PdNiGeSi [Pmc21], +1.2% uniaxial strain along [100] | DFT (LDA) | volume 14 Å³/atom